Calculated properties

Formula  System  Theory  Remark  Result
bare W(110) slab  reaction [C8H17S]* + MoCl5 → Cl* + [C8H17S]MoCl4* at a full inhibitor layer of 1-octanethiol (bound by OctSH → C8H17S* + ½ H2; 6.1 per nm²), less one molecule per cell,, 1.48 nm² surface unit cell  r2SCAN+rVV10  not checked against measurements; the top may be a constrained point on the way into the layer  E_TS − E(separated reactants) -0.71 eV
amorphous HfO2 with 6.7 OH per nm²  reaction O-H* + HfCl4 → O-HfCl3* + HCl at a full inhibitor layer of benzoic acid (bound by PhCOOH + OH* → C7H5O2* + H2O; 5.0 per nm²), less one molecule per cell,, 1.19 nm² cell  r2SCAN+rVV10  a surface atom is drawn up, over an unknown barrier; an unconfirmed saddle; one patch of a glass that a learned potential made; the inhibitors move aside, over an unknown barrier  H–Cl distance between the reacting atoms in the transition state 1.31 Å; Hf–O distance between the reacting atoms in the transition state 1.93 Å; O–H distance between the reacting atoms in the transition state 2.10 Å; Hf–Cl distance between the reacting atoms in the transition state 3.81 Å
a-SiO2 slab with 4.1 surface OH per nm²  reaction Mo(MeCp)(CO)2(NO) → Mo(MeCp)(CO)(NO)* + CO (Mo(MeCp)(CO)2(NO) = dicarbonyl(methylcyclopentadienyl)(nitrosyl)molybdenum) at a full inhibitor layer of (dimethylamino)trimethylsilane (bound by SiMe3(NMe2) + H* → SiC3H9* + C2H7N; 2.8 per nm²), less one molecule per cell,, 1.45 nm² surface unit cell  r2SCAN+rVV10  an unconfirmed saddle; one patch of a glass that a learned potential made; the slab has a lower form  q_B(reacting O, TS) from Bader charge analysis -1.67 e; q_B(reacting Mo, TS) from Bader charge analysis 1.49 e; q_B(reacting C, TS) from Bader charge analysis 1.13 e
clean TiN (100) facet  hydridodimethylaluminium adsorbed on a full inhibitor layer of butanethiol (bound by BuSH → C4H9S* + ½ H2; 5.6 per nm²), less one molecule per cell,, 1.78 nm² surface unit cell  r2SCAN+rVV10  the reference layer relaxed to a lower form  closest H···Ti contact, H of the molecule to Ti of the surface 1.86 Å; d(Al_mol···S_inh), shortest 2.31 Å; z(Al, precursor) − z(top heavy atom, undisturbed layer) -3.7 Å; net Bader charge of the adsorbed molecule 0.13 e
bare Cu(110)  reaction Ru(EtCp)2 → Ru(EtCp)* + EtCp* (Ru(EtCp)2 = bis(ethylcyclopentadienyl)ruthenium) at a full inhibitor layer of (dimethylamino)trimethylsilane (bound by SiMe3(NMe2) → SiC5H14N* + ½ H2; 1.9 per nm²), 1.08 nm² cell, gas at 10 Pa  transition-state theory on rev-vdW-DF2//r2SCAN+rVV10  not checked against measurements; a surface atom is drawn up, over an unknown barrier; from a constrained structure, not a true saddle; the inhibitors move aside, over an unknown barrier; with estimated vibrations  log10 k_fwd (k_fwd in s⁻¹, adsorbed reactant) at 250 °C -23.3
bare Ru(0001) slab  H2 adsorbed on a full inhibitor layer of pivalic acid (bound by tBuCOOH → C5H9O2* + ½ H2; 3.8 per nm²), 1.57 nm² surface unit cell, gas-phase pressure of 10 Pa  transition-state theory on r2SCAN+rVV10  this method missed its lab check on layers' densities and losses; a bond of the adsorbed molecule is much longer than in the gas  log10 θ_eq of the intact molecule at 250 °C, neglecting reactions -4.2